Computed values

Formula, Space group, Theory, Density of states within about 0.4 eV of the Fermi level [states/eV per atom], Spin polarisation near the Fermi level [%], Largest spin moment on one atom [μB]
VSSe, P3m1, DFT-LDA, 0.609, -10.60, 0.829